Calculated properties

According to PET-OMAD-S (machine-learned potential), Au2BaSbSn (space group I-4m2, #119) has a ΔE_f of -0.58 eV/atom.